Simulation summary

crystal  space group  system  functional  remark  result
Sb4Se3Te3  Cm  -  PET-OMAD-S (machine-learned potential)  doubtful: it includes the strain energy of another functional's geometry  enthalpy of formation -0.17 eV atom⁻¹
TiAlC$_{2}$ (titanium aluminum carbide)  R$\bar{3}$m, #166  neutral Al$_\text{Ti}$ defect, calculated in a cell of 28 atoms  optB88-vdW  -  mean density of states in a window of roughly ±0.4 eV centred on E$_{F}$ 0.442 states/eV per atom
ordered TiSi$_{0.5}$Ge$_{0.5}$(100) slab  C2/m, #12  slab thickness = 6.6 Å  WC  -  mean density of states in a window of roughly ±0.2 eV centred on E$_{F}$ 0.673 states/eV per atom
1T-TiSe2  P-3m1  sheet, 1 layer  r2SCAN+rVV10  -  mean density of states in a window of roughly ±0.2 eV centred on E$_{F}$ 0.255 states/eV per atom